Calculated properties

Formula, Symmetry, System, observed, Method, Static k value
HfO4Sn, P4/mmm, -, -, r²SCAN, 26.5
alpha-ClCs, -, under biaxial strain of +0.75% in the (001) plane, unstrained ClCs (Pm-3m): static permittivity = 7.2 (infrared reflectivity oscillator fit), PBE, 10.9